DFT results

Crystal	Space group	Functional	Result
GaAl3PSb3	R3m	DFT-PBEsol	elastic constant C33 115.6 GPa; elastic constant C44 27.26 GPa; Poisson's ratio (Hill average) 0.276; Vickers hardness (empirical estimate) 4.540 GPa; longitudinal speed of sound in a polycrystal 4.796 km/s; transverse speed of sound in a polycrystal 2.667 km/s
CSbTi<sub>6</sub>	R-3	hybrid DFT (HSE06)	elastic constant C33 257.8 GPa; elastic constant C44 83.73 GPa; Poisson's ratio (Hill average) 0.245; longitudinal speed of sound in a polycrystal 6.873 km/s; transverse speed of sound in a polycrystal 3.992 km/s; elastic Debye temperature 523.0 K
As<sub>2</sub>In<sub>4</sub>NP	P3m1	DFT-PBEsol	elastic constant C33 129.2 GPa; elastic constant C44 22.57 GPa; Poisson's ratio (Hill average) 0.333; Vickers hardness (empirical estimate) 3.773 GPa; longitudinal speed of sound in a polycrystal 4.202 km/s; transverse speed of sound in a polycrystal 2.104 km/s
Y4Te3	R-3m	DFT-PBEsol	elastic constant C33 89.67 GPa; elastic constant C44 43.53 GPa; Poisson's ratio (Hill average) 0.295; longitudinal speed of sound in a polycrystal 4.048 km/s; transverse speed of sound in a polycrystal 2.182 km/s; elastic Debye temperature 235.2 K
PdSi2	I4/mcm	DFT-PBEsol	elastic constant C33 233.8 GPa; elastic constant C44 14.50 GPa; Poisson's ratio (Hill average) 0.396; longitudinal speed of sound in a polycrystal 5.670 km/s; transverse speed of sound in a polycrystal 2.354 km/s; elastic Debye temperature 323.9 K
CdNbPt<sub>2</sub>	P4/mmm	hybrid DFT (HSE06)	elastic constant C33 280.6 GPa; elastic constant C44 91.04 GPa; Poisson's ratio (Hill average) 0.301; longitudinal speed of sound in a polycrystal 4.469 km/s; transverse speed of sound in a polycrystal 2.385 km/s; elastic Debye temperature 311.2 K
IrMg<sub>4</sub>RhSn<sub>2</sub>	P-6m2	DFT-PBEsol	elastic constant C33 132.9 GPa; elastic constant C44 40.37 GPa; Poisson's ratio (Hill average) 0.305; longitudinal speed of sound in a polycrystal 4.716 km/s; transverse speed of sound in a polycrystal 2.497 km/s; elastic Debye temperature 311.5 K
TiHfV2N4	P3m1	DFT-PBEsol	elastic constant C33 538.7 GPa; elastic constant C44 112.0 GPa; Poisson's ratio (Hill average) 0.368
Ga5AlAs2Sb4	P3m1	hybrid DFT (HSE06)	elastic constant C33 122.3 GPa; elastic constant C44 33.14 GPa; Poisson's ratio (Hill average) 0.238; Vickers hardness (empirical estimate) 5.551 GPa; longitudinal speed of sound in a polycrystal 4.541 km/s; transverse speed of sound in a polycrystal 2.661 km/s
AlBTe<sub>4</sub>Zn	I-4	DFT (LDA)	elastic constant C33 67.81 GPa; elastic constant C44 37.20 GPa; Poisson's ratio (Hill average) 0.277; longitudinal speed of sound in a polycrystal 3.781 km/s; transverse speed of sound in a polycrystal 2.100 km/s; elastic Debye temperature 232.2 K
KOsF6	R-3m	HSE12	elastic constant C33 22.98 GPa; elastic constant C44 5.98 GPa; largest spin moment on one atom 1.747 μB; Poisson's ratio (Hill average) 0.374; longitudinal speed of sound in a polycrystal 2.156 km/s; transverse speed of sound in a polycrystal 0.969 km/s
Al<sub>3</sub>CoRu<sub>2</sub>Ti<sub>3</sub>	P-62m	DFT-PBEsol	elastic constant C33 233.6 GPa; elastic constant C44 68.04 GPa; Poisson's ratio (Hill average) 0.340; longitudinal speed of sound in a polycrystal 6.395 km/s; transverse speed of sound in a polycrystal 3.151 km/s; elastic Debye temperature 433.9 K
GaKS<sub>4</sub>Sn	I-4	rev-vdW-DF2	elastic constant C33 24.53 GPa; elastic constant C44 10.09 GPa; Poisson's ratio (Hill average) 0.268; longitudinal speed of sound in a polycrystal 3.380 km/s; transverse speed of sound in a polycrystal 1.902 km/s; elastic Debye temperature 207.1 K
S<sub>2</sub>Te<sub>4</sub>Zr<sub>3</sub>	P3m1	r2SCAN+rVV10	elastic constant C33 35.01 GPa; elastic constant C44 11.33 GPa; Poisson's ratio (Hill average) 0.223
NSSc<sub>2</sub>	P6<sub>3</sub>/mmc	DFT-PBEsol	elastic constant C33 306.2 GPa; elastic constant C44 122.5 GPa; Poisson's ratio (Hill average) 0.206; longitudinal speed of sound in a polycrystal 8.605 km/s; transverse speed of sound in a polycrystal 5.236 km/s; elastic Debye temperature 715.5 K
Al<sub>3</sub>As<sub>3</sub>GaP	R3m	DFT-PBEsol	elastic constant C33 148.4 GPa; elastic constant C44 36.70 GPa; Poisson's ratio (Hill average) 0.264; Vickers hardness (empirical estimate) 6.315 GPa; longitudinal speed of sound in a polycrystal 5.858 km/s; transverse speed of sound in a polycrystal 3.319 km/s